Calculated properties

Calculations on the etch step (*CH2)SiF3 + H2O(g) → *CH3 + SiF3(OH)(g) (H2O breaking the last Si-C back bond) on OH-terminated SiO2(101) (α-cristobalite, single silanols, 4.9 OH nm⁻²) (1.63 nm² cell) with r2SCAN+rVV10 yield a highest occupied level of the slab relative to the vacuum level before reaction of -8.29 eV, a lowest unoccupied level of the slab relative to the vacuum level before reaction of -1.57 eV and a change Δp in the outward component of the cell's electric dipole moment from the starting surface to the activated complex of -0.28 e Å.